Simulation summary

Q: What does rSCAN give for K2InScI6 [R3] (remark: doubtful: it includes the strain energy of another functional's geometry)?
A: The E_form is -1.5 eV per atom.